Simulation summary

Compound; Symmetry; Case; Method; Result
Pr2Pd2Cd; P4/mbm; -; r2SCAN meta-GGA; "average Bader volume of Pr 21.4 Å³; average Bader volume of Pd 25.1 Å³; average Bader volume of Cd 27.5 Å³"
MoTiCa2O6; P2_1/c; -; r2SCAN+U; atomic volume 11.6 Å3/atom
TlRu2P4O14; P-1; 99Ru nuclear gamma resonance (NGR) spectrum; r2SCAN meta-GGA; average isomer shift relative to Ru metal -0.52 mm/s
CaIr2In5; Immm; -; r2SCAN meta-GGA; D(E_F) 0.41 per eV per atom
Al2Ba4NaB8O18Br3; P4_2nm; -; r2SCAN shifted to the HSE06 gap; "direct absorption onset at α = 1 μm⁻¹ 6.07 eV; calculated absorption onset energy minus bandgap 1.07 eV; direct absorption onset at α = 10 μm⁻¹ 7.06 eV; 589 nm absorption coefficient due to k-conserving transitions 0.00 per μm; η_max of an ideal 0.5 μm thick solar cell (direct transitions only) 0.0 %"
ZnPt9Pd2; P4/mmm; -; r2SCAN meta-GGA; "unscreened free-electron (Drude) plasma energy 5.34 eV; minimum Drude plasma frequency over polarization directions 4.27 eV; localised surface plasmon Q factor (−ε_1/ε_2) for 633 nm light 0.97; total solar absorptance of an opaque surface 22 %; visible transmittance T_vis at a film thickness of 10 nm 18 %; spectral width of the hyperbolic regime 0.00 eV"
Nb3Ta2; Fmmm; -; r2SCAN meta-GGA; ρ × λ (worst axis) 5.96 ×10⁻¹⁶ Ω m²
LaCaAsS; R3m; -; r2SCAN+rVV10; bulk modulus K 62 GPa
TiCoRuSi; F-43m; 99Ru Mössbauer spectrum; r2SCAN meta-GGA; "Ru Mössbauer isomer shift with respect to ruthenium metal -0.18 mm/s; electric quadrupole interaction parameter eQV_zz for ruthenium -0.03 mm/s; main component V_zz of the EFG tensor at Ru -0.40 ×10²¹ V/m²; η of the EFG at Ru 0.00"
Ir2NdB2; Fddd; -; r2SCAN meta-GGA; "stiffness coefficient c11 238 GPa; stiffness coefficient c12 160 GPa; stiffness coefficient c13 205 GPa; stiffness coefficient c22 343 GPa; stiffness coefficient c23 135 GPa; stiffness coefficient c33 262 GPa"
AgPtMg2; P4/mmm; -; r2SCAN meta-GGA; "position of the reflectivity dip 500 nm; reflectivity at the dip wavelength 62 %"
InPd2Mg; Cmcm; -; r2SCAN meta-GGA; "Pd 4d partial density of states at the Fermi level per eV per Pd atom 0.23; In 5s partial density of states at the Fermi level per eV per In atom 0.086; In 5p partial density of states at the Fermi level per eV per In atom 0.51"
Pd8Ti2As; Immm; -; r2SCAN meta-GGA; "magnitude of the As quadrupole coupling constant 70.1 MHz; frequency of the uppermost As NQR line 37.9 MHz"
MgGeSe2; P-3m1; -; r2SCAN meta-GGA; "stiffness coefficient c11 110 GPa; stiffness coefficient c12 39.6 GPa; stiffness coefficient c13 37.4 GPa; stiffness coefficient c33 125 GPa; stiffness coefficient c44 41.8 GPa; stiffness coefficient c14 10.7 GPa"
InSI; P2_1/c; -; r2SCAN+rVV10; atomic volume 31.9 Å3/atom
IrRh3Y2P4; P-4m2; -; r2SCAN meta-GGA; "unscreened free-electron (Drude) plasma energy 3.60 eV; minimum Drude plasma frequency over polarization directions 2.75 eV; lowest plasmon energy 19.76 eV; total solar absorptance of an opaque surface 49 %; visible transmittance T_vis at a film thickness of 10 nm 29 %; spectral width of the hyperbolic regime 0.00 eV"
kasolite (PbUSiO6·H2O); -; -; r2SCAN meta-GGA; "mean Bader charge on lead atoms 1.51 e; mean Bader charge on uranium atoms 3.08 e; mean Bader charge on hydrogen atoms 0.62 e; mean Bader charge on silicon atoms 3.31 e; mean Bader charge on oxygen atoms -1.31 e"
CrYF6; C2/m; -; r2SCAN+U+rVV10 shifted to the HSE06 gap; "direct absorption onset at α = 1 μm⁻¹ 6.02 eV; calculated absorption onset energy minus bandgap 0.24 eV; direct absorption onset at α = 10 μm⁻¹ 8.24 eV; 589 nm absorption coefficient due to k-conserving transitions 0.00 per μm; η_max of an ideal 0.5 μm thick solar cell (direct transitions only) 0.0 %"
Y3Al2Sn4; C2/m; -; r2SCAN meta-GGA; "Y 4d partial density of states at the Fermi level per eV per Y atom 0.56; Al 3p partial density of states at the Fermi level per eV per Al atom 0.16; Sn 5s partial density of states at the Fermi level per eV per Sn atom 0.017; Sn 5p partial density of states at the Fermi level per eV per Sn atom 0.21"
Zn9Zr2Y; R-3m; -; r2SCAN meta-GGA; magnetization M 0.19 μ_B/atom
In3ZnTi6; P2_1/m; -; r2SCAN meta-GGA; "Ti 3d PDOS per atom integrated over occupied states 3.0; centroid of the occupied Ti 3d PDOS (E_F = 0) -1.28 eV; Zn 3d PDOS per atom integrated over occupied states 9.9; centroid of the occupied Zn 3d PDOS (E_F = 0) -7.32 eV; In 5s PDOS per atom integrated over occupied states 1.2; centroid of the occupied In 5s PDOS (E_F = 0) -6.26 eV"
Ga3ZnTi2; Cmmm; -; r2SCAN meta-GGA; ρ × λ (worst axis) 18.0 ×10⁻¹⁶ Ω m²
Co2Y3Ge7; Cmmm; -; r2SCAN meta-GGA; "Drude plasma energy ħΩ_p 3.80 eV; rms electron group velocity at E_F 4.50 ×10⁵ m/s; figure of merit ρ_0λ 16.3 ×10⁻¹⁶ Ω m²; plasma frequency along the direction where it is lowest 2.29 eV; ħω_p (max) 4.53 eV; ρ_0λ along the best axis 11.8 ×10⁻¹⁶ Ω m²"
TiMnTe4; P-3m1; -; r2SCAN+rVV10; "fractional change in magnetic moment per fractional change in volume 0.88; modulus of hydrostatic compression 27.1 GPa"
AlPO4; P6222; -; r2SCAN+SOC; "valence-band spin splitting 12 meV; conduction-band spin splitting Δ_c 0.00 meV"
Al3V12Sb; Pmmm; -; r2SCAN meta-GGA; "mean Bader charge on vanadium atoms 0.21 e; mean Bader charge on aluminum atoms -0.35 e; mean Bader charge on antimony atoms -1.42 e"
CuZrAs2; I4/mmm; -; r2SCAN meta-GGA; "Drude plasma energy ħΩ_p 4.72 eV; rms electron group velocity at E_F 6.82 ×10⁵ m/s; figure of merit ρ_0λ 16.4 ×10⁻¹⁶ Ω m²; plasma frequency along the direction where it is lowest 2.82 eV; ħω_p (max) 5.43 eV; ρ_0λ along the best axis 12.7 ×10⁻¹⁶ Ω m²"
Sn2AgGeAs4; I-42m; -; r2SCAN+rVV10; "magnitude of the Ge quadrupole coupling constant 4.72 MHz; frequency of the uppermost Ge NQR line 0.787 MHz; main component V_zz of the EFG tensor at As -14.3 ×10²¹ V/m²; η of the EFG at As 0.15; magnitude of the As quadrupole coupling constant 107 MHz; frequency of the uppermost As NQR line 53.9 MHz"
Ga3Ni; Pnma; -; r2SCAN meta-GGA; "volume-normalized absorption cross section of a small nanosphere in water (400–700 nm) 11 μm²/μm³; volume-normalized absorption cross section of a small nanosphere in water (700–1350 nm) 3.7 μm²/μm³"
NaBiS2O8; P2_1/m; -; r2SCAN meta-GGA; "average Bader volume of Na 8.6 Å³; average Bader volume of Bi 16.9 Å³; average Bader volume of S 3.5 Å³; average Bader volume of O 15.8 Å³"
LaYPtAg; F-43m; -; r2SCAN meta-GGA; D(E_F) with spin-orbit interaction 0.67 per eV per atom
Bi7La2O14; P1; -; r2SCAN+rVV10; "stiffness coefficient c45 2.0 GPa; stiffness coefficient c46 0.7 GPa; stiffness coefficient c56 -3.5 GPa"